First-principles data

ordered LiGaS1.5Te0.5 (C2) / DFT (LDA) / harmonic mean of the directional hole effective masses: 0.520 m₀
MgSrBaS2I2 (Cmcm) / DFT-PBEsol (remark: doubtful) / harmonic mean of the directional hole effective masses: 0.787 m₀
C4H4N6S2 (C2/c), under 4 GPa / HSE06+D3(BJ) (remark: doubtful) / harmonic mean of the directional hole effective masses: 2.112 m₀
Ca3SrNb2O9 (P-3m1) / AM05 (remark: doubtful) / harmonic mean of the directional hole effective masses: 1.892 m₀